Calculated properties

At the r2SCAN level, TaPd6Cu5 (Cmmm, orthorhombic) shows a free-carrier plasma energy without interband screening of 4.26 eV, a lowest bare plasma energy over all polarisations of 3.31 eV, a plasmonic quality factor −ε1/ε2 at 633 nm of 0.11, a percentage of solar radiation absorbed by an opaque slab of 37 %, a VLT (10 nm film) of 15 % and a hyperbolic bandwidth of 0.00 eV.
At the r2SCAN level, Pd6AgGa (P4/mmm) shows a free-carrier plasma energy without interband screening of 5.53 eV, a lowest bare plasma energy over all polarisations of 5.36 eV, a plasmonic quality factor −ε1/ε2 at 633 nm of 0.52, a percentage of solar radiation absorbed by an opaque slab of 32 %, a VLT (10 nm film) of 27 % and a hyperbolic bandwidth of 0.00 eV.
According to r2SCAN, HfTiFe2 (Fm-3m) has a free-carrier plasma energy without interband screening of 2.88 eV, a lowest bulk plasmon energy of 10.71 eV, a percentage of solar radiation absorbed by an opaque slab of 46 %, a VLT (10 nm film) of 14 % and a ⟨ε2^inter⟩ (800–2500 nm) of 22.
According to r²SCAN+rVV10, Y3Se4 (C2/m, monoclinic) has a free-carrier plasma energy without interband screening of 2.12 eV, a lowest bare plasma energy over all polarisations of 0.81 eV, a lowest bulk plasmon energy of 16.42 eV, a threshold photon energy ħω_ib for interband absorption of 0.34 eV, a percentage of solar radiation absorbed by an opaque slab of 76 % and a VLT (10 nm film) of 87 %.
At the r2SCAN level, Mg5PdZn2 (I4/mcm) shows a free-carrier plasma energy without interband screening of 5.55 eV, a lowest bulk plasmon energy of 11.33 eV, a plasmonic quality factor −ε1/ε2 at 633 nm of 2.1, a percentage of solar radiation absorbed by an opaque slab of 17 %, a VLT (10 nm film) of 24 % and a hyperbolic bandwidth of 0.00 eV.
At the r2SCAN level, Hf3Ti4TaN8 (R-3m, rhombohedral) shows a free-carrier plasma energy without interband screening of 7.03 eV, a lowest bulk plasmon energy of 15.53 eV, a plasmonic quality factor −ε1/ε2 at 633 nm of 3.6, a percentage of solar radiation absorbed by an opaque slab of 18 %, a VLT (10 nm film) of 59 % and a hyperbolic bandwidth of 0.00 eV.
At the r2SCAN level, Ba2AgSn (Fm-3m, cubic) shows a free-carrier plasma energy without interband screening of 3.47 eV, a lowest bulk plasmon energy of 8.81 eV, a percentage of solar radiation absorbed by an opaque slab of 54 %, a VLT (10 nm film) of 27 % and a ⟨ε2^inter⟩ (800–2500 nm) of 6.9.
At the r2SCAN level, LiYbPd2Sn4 (Amm2) shows a free-carrier plasma energy without interband screening of 4.31 eV, a lowest bare plasma energy over all polarisations of 4.10 eV, a lowest bulk plasmon energy of 13.33 eV, a plasmonic quality factor −ε1/ε2 at 633 nm of 0.02, a percentage of solar radiation absorbed by an opaque slab of 40 % and a VLT (10 nm film) of 25 %.
According to r2SCAN, CaYNi8C2 (P6/mmm) has a free-carrier plasma energy without interband screening of 3.10 eV, a lowest bare plasma energy over all polarisations of 2.58 eV, a lowest bulk plasmon energy of 8.68 eV, a plasmonic quality factor −ε1/ε2 at 633 nm of 0.09, a percentage of solar radiation absorbed by an opaque slab of 41 % and a VLT (10 nm film) of 23 %.
At the r2SCAN level, Mg2Rh (Cmcm, orthorhombic) shows a free-carrier plasma energy without interband screening of 4.82 eV, a lowest bare plasma energy over all polarisations of 3.79 eV, a lowest bulk plasmon energy of 13.36 eV, a plasmonic quality factor −ε1/ε2 at 633 nm of 0.48, a percentage of solar radiation absorbed by an opaque slab of 40 % and a VLT (10 nm film) of 32 %.
According to r²SCAN+rVV10, PdTeS (P3m1, trigonal) has a free-carrier plasma energy without interband screening of 4.41 eV, a lowest bare plasma energy over all polarisations of 4.09 eV, a lowest bulk plasmon energy of 19.77 eV, a plasmonic quality factor −ε1/ε2 at 633 nm of 0.57, a percentage of solar radiation absorbed by an opaque slab of 30 % and a VLT (10 nm film) of 16 %.
According to r2SCAN, WRh2Zn2 (Cmmm, orthorhombic) has a free-carrier plasma energy without interband screening of 5.68 eV, a lowest bare plasma energy over all polarisations of 5.21 eV, a lowest bulk plasmon energy of 13.39 eV, a plasmonic quality factor −ε1/ε2 at 633 nm of 0.14, a percentage of solar radiation absorbed by an opaque slab of 36 % and a VLT (10 nm film) of 14 %.